[RPBE on rescaled r2SCAN geometries] NbP (I41md), free-standing 0.67 nm thick (100) film, 4 atomic layers, with 2.6 H atoms/nm² adsorbed in an ordered layer on the top face, 300 K, current along [001] (remark: not checked against measurements): width-normalized ballistic conductance at ΔEF = -0.2 eV = 0.957 G₀/nm, width-normalized ballistic conductance at ΔEF = -0.1 eV = 1.76 G₀/nm, width-normalized ballistic conductance at ΔEF = +0.1 eV = 2.66 G₀/nm, width-normalized ballistic conductance at ΔEF = +0.2 eV = 1.77 G₀/nm
[PBEsol on rescaled r2SCAN geometries] molybdenum disilicide (I4/mmm, tetragonal), free-standing (101) nanofilm (thickness 1.19 nm), 12 atomic planes, both sides ending in Si 0.99 Å above the adjacent Mo plane as cut, ordered F overlayer adsorbed on the upper side at 7.4 atoms nm⁻², current in the [010] direction at 300 K (remark: not checked against measurements): ballistic conductance normalised to width = 4.69 G₀/nm, Sharvin conductance per unit area = 0.307 ×10¹⁵ S/m², ratio of ballistic conductance per cross-sectional area to that of the bulk = 2.61, bulk-normalized conductivity (CRTA, same τ as bulk) = 1.72, G_bal/G_bal,clean along the same crystal direction = 0.618
[RPBE on rescaled r2SCAN geometries] Pt2Al3 (P-3m1), free-standing 0.85 nm thick (01-12) film, 12 atomic layers, 300 K, current along [01-1-1] (remark: not checked against measurements): width-normalized ballistic conductance at ΔEF = -0.2 eV = 3.85 G₀/nm, width-normalized ballistic conductance at ΔEF = -0.1 eV = 3.90 G₀/nm, width-normalized ballistic conductance at ΔEF = +0.1 eV = 3.38 G₀/nm, width-normalized ballistic conductance at ΔEF = +0.2 eV = 2.80 G₀/nm
[PBEsol + non-self-consistent spin-orbit coupling on rescaled r2SCAN geometries] triniobium aluminide (Pm-3n, cubic), free-standing (111) nanofilm (thickness 0.64 nm), 9 atomic planes, both outermost planes Al, [1-21] transport at 300 K (remark: not checked against measurements): width-normalized ballistic conductance at ΔEF = -0.2 eV = 3.51 G₀/nm, width-normalized ballistic conductance at ΔEF = -0.1 eV = 3.41 G₀/nm, width-normalized ballistic conductance at ΔEF = +0.1 eV = 2.49 G₀/nm, width-normalized ballistic conductance at ΔEF = +0.2 eV = 2.06 G₀/nm
[DFT-r2SCAN] Ti (P63/mmc), free-standing 0.93 nm thick (0001) film, 4 atomic layers, 300 K, current along [1-100] (remark: not checked against measurements; the relaxation wasn't fully converged; magnetic here, unlike the bulk, perhaps spuriously; functionals differ widely on its moments; very sensitive to the Fermi level): ballistic conductance normalised to width = 5.77 G₀/nm, Sharvin conductance per unit area = 0.482 ×10¹⁵ S/m², ratio of ballistic conductance per cross-sectional area to that of the bulk = 0.810, bulk-normalized conductivity (CRTA, same τ as bulk) = 0.668, majority-spin fraction of the ballistic conductance = 72 %
[DFT-r2SCAN] Pd2Al3 (P-3m1, trigonal), free-standing (11-20) nanofilm (thickness 0.21 nm), 1 monolayer, 300 K, transport along [1-100] (remark: not checked against measurements): ballistic conductance normalised to width = 2.83 G₀/nm, Sharvin conductance per unit area = 1.04 ×10¹⁵ S/m², ratio of ballistic conductance per cross-sectional area to that of the bulk = 1.90, bulk-normalized conductivity (CRTA, same τ as bulk) = 1.38
[PBEsol on rescaled r2SCAN geometries] molybdenum phosphide (P-6m2, hexagonal), free-standing (0001) nanofilm (thickness 1.11 nm), 7 atomic layers, Mo-terminated on both sides, ordered Cl adlayer of 5.5 atoms/nm² on the top surface, T = 300 K, transport along [11-20] (remark: not checked against measurements; the adsorbed atoms are so close that they probably repel and overlap): width-normalized ballistic conductance at ΔEF = -0.2 eV = 9.31 G₀/nm, width-normalized ballistic conductance at ΔEF = -0.1 eV = 9.44 G₀/nm, width-normalized ballistic conductance at ΔEF = +0.1 eV = 7.37 G₀/nm, width-normalized ballistic conductance at ΔEF = +0.2 eV = 7.19 G₀/nm
[PBEsol + non-self-consistent spin-orbit coupling on rescaled r2SCAN geometries] rhenium (P63/mmc, hexagonal), free-standing (10-11) nanofilm (thickness 1.05 nm), 10 atomic layers thick, both Re surface layers 0.35 Å above the subsurface layer as cut, current in the [1-210] direction at 300 K (remark: not checked against measurements): ballistic conductance normalised to width = 12.6 G₀/nm, Sharvin conductance per unit area = 0.927 ×10¹⁵ S/m², ratio of ballistic conductance per cross-sectional area to that of the bulk = 0.953, bulk-normalized conductivity (CRTA, same τ as bulk) = 0.750